Ni3IrCo4 in C222
functional: PBEsol
remark: doubtful: it relaxed to a cell whose proportions differ from the given one's by over 8%
energy of mixing from IrCo and NiCo in the I41/amd structure: 18.43 meV/atom
Poisson's ratio (Hill average): 0.283
longitudinal speed of sound in a polycrystal: 5.958 km/s
transverse speed of sound in a polycrystal: 3.275 km/s
elastic Debye temperature: 489.5 K